First-principles data

| compound | space group | system | method | remark | result |
|---|---|---|---|---|---|
| clean Ir(111) | - | C atom (bonded to H and 2 C, and to 2 Ir of the surface; C-C 1.47 to 1.51 Å, C-surface Ir 2.21 to 2.54 Å) of intact adsorbed CoCp2, coverage 0.98 per nm² | PBEsol ΔSCF on r2SCAN+rVV10 geometries | its lab check passed, but had no case like this; partly dissociated, with a bond stretched by over 18% | core-level C 1s binding energy (from the Fermi level, calibrated to one measured line) 284.40 eV |
| α-PbO2-type TiO2 with 1 Sc for Ti and 1 P for Ti in 8 formula units | - | lowest arrangement found, stress-free | PBEsol | the same calculation in r2SCAN+rVV10 missed its lab check; the α-PbO2-type cell is partly reconstructed; these methods wrongly put other TiO2 phases below rutile; the α-PbO2-type cell's phonons weren't tested | energy relative to the rutile phase -45.8 meV per formula unit |
| elementary step cyclo[CCHCH(O)CH2CH2CH]* → cyclo[CCCH2CH2CH(O)CH]* + H* on the Ru(0001) surface | - | - | rev-vdW-DF2 | not checked against measurements | reaction energy (each species adsorbed separately) -0.20 eV |
| rock-salt TiN | Fm-3m | He migration by the interstitial mechanism, path: the lowest for long-range travel | RPBE | not checked against measurements | migration barrier 0.67 eV; migration volume (positive if pressure raises the barrier) 2.3 Å³; slope of the migration barrier with tensile biaxial strain in the (001) plane (minimum over orientations) -234 meV/%; slope of the migration barrier with tensile biaxial strain in the (001) plane (maximum over orientations) 28 meV/%; slope of the migration barrier with tensile strain under uniaxial stress along [100] (minimum over orientations) -95 meV/%; slope of the migration barrier with tensile strain under uniaxial stress along [100] (maximum over orientations) 118 meV/% |